Calculated properties

Q: What does r2SCAN+rVV10 give for Pmmn Cu3Sn(001) on Fm-3m ZrN(100)?
A: The work of separation (WoS) is 1.56 J m⁻², the shortest interfacial contact distance is 2.17 Å and the contact potential difference Φ(film) − Φ(substrate) is 2.44 eV.

Task: estimate the r2SCAN+rVV10 result for ZnGa2O4(110) (Fd-3m) deposited on Ge(110) (Fd-3m), coincidence cell 2.
Answer: work of separation (WoS) 1.41 J m⁻², shortest interfacial contact distance 1.86 Å and interface dipole -0.618 eV

Q: What does r2SCAN+rVV10 give for Mg(0001) (P63/mmc) deposited on La(0001) (P63/mmc)?
A: The work of separation (WoS) is 1.52 J m⁻², the shortest interfacial contact distance is 3.18 Å and the contact potential difference Φ(film) − Φ(substrate) is 0.485 eV.

Task: estimate the r2SCAN+rVV10 result for La3S4Br (Pnma).
Answer: calculated VBM–CBM gap 1.7 eV

Q: What does r2SCAN+rVV10 with HSE06 band edges give for TaB2(10-12) (P6/mmm) on a CaO(100) (Fm-3m) substrate (remark: this method failed a lab check: a barrier's change between two metals on one substrate)?
A: The n-type Schottky barrier height is 1.16 eV and the p-type Schottky barrier height is 4.15 eV.

Task: estimate the r2SCAN+rVV10 with HSE06 band edges result for LiBr(100) (Fm-3m) on a Sc2S3(001) (Fddd) substrate.
Answer: valence-band offset (film minus the substrate) -1.42 eV and conduction-band offset (film minus the substrate) 2.78 eV

Q: What does r2SCAN meta-GGA give for Ta4NiP (P4/nbm)?
A: The volume is 15 A^3/atom.

Q: What does r2SCAN+rVV10 with HSE06 band edges give for Fm-3m BaO(100) on P4/nmm LaSF(001), fit 2?
A: The valence-band offset (film minus the substrate) is 1.53 eV and the conduction-band offset (film minus the substrate) is 2.41 eV.

Task: estimate the r2SCAN+rVV10 with HSE06 band edges result for Pt2Ge(10-10) (P-62m) on a BeS(110) (F-43m) substrate, coincidence cell 2 (remark: this method failed a lab check: a barrier's change between two metals on one substrate).
Answer: n-type Schottky barrier height 2.19 eV and p-type Schottky barrier height 1.89 eV

Q: What does r2SCAN+rVV10 with HSE06 band edges give for TlF3(010) (Pnma) on a MoTe2(0001) (P63/mmc) substrate?
A: The valence-band offset (film minus the substrate) is -3.23 eV and the conduction-band offset (film minus the substrate) is -1.20 eV.

Q: What does r2SCAN+rVV10 with HSE06 band edges give for P63/mmc MoTe2(0001) on P6322 BaAl2O4(0001)?
A: The valence-band offset (film minus the substrate) is 1.93 eV and the conduction-band offset (film minus the substrate) is -2.49 eV.

Task: estimate the r2SCAN+rVV10 result for TaS2(0001) (P63/mmc) deposited on CdS(10-10) (P63mc).
Answer: shortest interfacial contact distance 2.88 Å and interface dipole -0.0410 eV